When a substitutional Ni impurity at the Ga site in gallium arsenide (μ_tot(q = 0) = 3 μB, μ_tot(q = -1) = 2 μB) is calculated with DD-r2SCAN (remark: such barriers missed their lab check, and real ones can be far lower), the Marcus-theory energy barrier to electron capture, initial charge 0 is 1.67 eV and the Marcus barrier for valence-band hole capture by the -1 charge state is 0.02 eV.
When a substitutional Pt impurity at the Hf site in monoclinic HZO (Pc, No. 7) (μ_tot(q = -3) = 1 μB, μ_tot(q = -4) = 0 μB) is calculated with DD-r2SCAN (remark: it has rearranged away from the named sites; one charge is never the lowest (negative U); one vibration describes it poorly; the host also self-traps holes; such barriers missed their lab check, and real ones can be far lower), the Marcus barrier for valence-band hole capture by the -4 charge state is 1.04 eV.
We ran DD-r2SCAN on a substitutional Y impurity at the Si site in β-silicon nitride (μ_tot(q = 0) = 1 μB, μ_tot(q = -1) = 0 μB) (remark: such barriers missed their lab check, and real ones can be far lower) and found that its Marcus barrier for valence-band hole capture by the -1 charge state is 0.03 eV.
When a missing Si atom in zinc-blende GeSi (F-43m, No. 216) (ordered alloy, total magnetic moment 2 μB for q = 0 and 3 μB for q = -1, metastable configuration for q = 0) is calculated with r2SCAN (remark: the spin is unsure; such barriers missed their lab check, and real ones can be far lower), the Marcus-theory energy barrier to electron capture, initial charge 0 is 1.63 eV and the Marcus barrier for valence-band hole capture by the -1 charge state is 0.22 eV.